Calculated properties

## bare NiAl(110) surface, O atom (bonded to H and C, and to Al of the surface) of intact adsorbed CF3COOH, coverage 1.08 × 10¹⁴ cm⁻²
PBEsol ΔSCF on r2SCAN+rVV10 geometries results
remark: not checked against measurements
XPS chemical shift of O 1s vs. O bonded to H and C in the free CF3COOH molecule, corrected by adding the adsorbate-free surface's work function: -3.51 eV

## non-crystalline InGaZnO4, O atom (of those within 4 Å) whose 1s level changes most at an O vacancy (charge 0)
LAK ΔSCF on r2SCAN geometries results
remark: not checked against measurements; a learned potential made the glass; some sites may ionize in a larger cell; some sites include a lasting rearrangement of the glass
O 1s XPS binding-energy shift from the element's mean in the defect-free film (64-site average): -0.08 eV
lowest O 1s core-level shift among 64 sites, relative to the mean O 1s binding energy of the defect-free film: -1.24 eV
E_b(O 1s, highest of 64 sites) − E_b(O 1s, defect-free film mean): 1.06 eV
1σ scatter in ΔE_B(O 1s) over 64 sites: 0.48 eV
chemical shift of the O 1s binding energy with respect to its average in the defect-free film, averaged over the 3 O atoms bound to 2 Ga and 1 Zn: 0.45 eV
chemical shift of the O 1s binding energy with respect to its average in the defect-free film, averaged over the 6 O atoms bound to 1 Ga and 2 Zn: -0.37 eV

## orthorhombic Hf0.5Zr0.5O2 between W(001) electrodes with 6.0 more O per nm², O atom (bonded to 2 Hf at 2.06 to 2.21 Å and 2 Zr at 2.22 to 2.66 Å; 2.1 Å from the defect's centre; 4.0 Å into the orthorhombic Hf0.5Zr0.5O2 from the electrode's outer plane that the polarization points away from) at an O vacancy (3.9 Å into the orthorhombic Hf0.5Zr0.5O2 from the electrode's outer plane that the polarization points away from) in a stack
LAK ΔSCF on r2SCAN geometries results
remark: atoms' shifts narrowly missed their lab check; one small model of the interface; the stack has a lower, rebuilt form; includes a wider rearrangement of the stack
O 1s core-level shift relative to the same atom in the defect-free structure: 0.53 eV

## (001)-oriented monoclinic HfO2 on amorphous SiO2, O atom (bonded to 1 Si at 1.59 Å and 1 Hf at 2.01 Å with an angle of 142°; 1.3 Å from the defect's centre; 0.4 Å into the amorphous SiO2 from the interface) at an O vacancy (charge +2; 0.2 Å into the monoclinic HfO2 from the interface) in a stack
r2SCAN ΔSCF on HSE06 geometries results
remark: atoms' shifts narrowly missed their lab check; one small model of the interface; includes a wider rearrangement of the stack; atoms move off their sites; the defect has rebonded away from its first site; not converged with the cell's size
O 1s core-level shift relative to the same atom in the defect-free structure: 0.28 eV

## amorphous ternary oxide containing gallium and zinc in a mole ratio of 1 to 5, O atom (neighbours Ga at 1.85 Å (which has 4 O), Zn at 1.91 Å (4 O), Zn at 1.98 Å (3 O); 2.44 Å from the defect) at an O vacancy (charge 0; the missing O was bonded to 1 Ga and 3 Zn; nearest metals Zn at 1.3 Å, Zn at 1.6 Å, Zn at 1.8 Å, Ga at 2.3 Å and Zn at 3.3 Å)
LAK ΔSCF on r2SCAN geometries results
remark: not checked against measurements; a learned potential made the glass
ΔBE(O 1s) relative to the O mean in the defect-free film: -0.30 eV

## monoclinic Ga2O3, Si incorporated on the Ga sublattice (Si_Ga), charge +1, on the Ga site with 4 O at 1.84 to 1.87 Å, atom: O with 1 Si at 1.65 Å and 2 Ga at 1.89 to 2.07 Å, 1.7 Å from the defect
r2SCAN ΔSCF results
remark: such values missed their lab check
O 1s XPS chemical shift vs. the equivalent site in the defect-free crystal: 1.15 eV
ΔE_B(O 1s) relative to the perfect-crystal O site average: 1.27 eV
initial-state contribution to the O 1s core-level shift relative to the same site in the perfect crystal: 0.87 eV
screening contribution to the O 1s binding-energy shift with respect to the corresponding site in the pristine crystal: 0.28 eV

## OH-terminated α-cristobalite SiO2(101) bearing 4.9 single Si–OH groups per square nanometer, O atom (in C2H7O2Si; bonded to O and Si) of the adsorbed product of the step O-SiMe2(NMe2)* + H2O2 → O-SiMe2(OOH)* + HNMe2 (earlier: SiMe2(NMe2)2 binds at O-H and loses NMe2 as HNMe2), coverage 0.61 × 10¹⁴ cm⁻²
r2SCAN ΔSCF on r2SCAN+rVV10 geometries results
remark: not checked against measurements; the product may have lower forms; less sure, as electrons probably drifted into a level that the hole pulls down
ΔE_B(O 1s) relative to gas-phase H2O2 (O bonded to H and O): -2.06 eV
final-state (screening) part of the O 1s shift (relative to O bonded to H and O in gaseous H2O2): -1.87 eV

## SiO2-covered Si(111), O atom (bonded to 2 Si at 1.60 Å with an angle of 134°; 3.0 Å from the defect's centre; 5.2 Å into the amorphous SiO2 from the interface) at interstitial H (charge -1; 6.0 Å into the amorphous SiO2 from the interface) in a stack
HSE06 ΔSCF results
remark: atoms' shifts narrowly missed their lab check; one small model of the interface
O 1s core-level shift relative to the same atom in the defect-free structure: -0.73 eV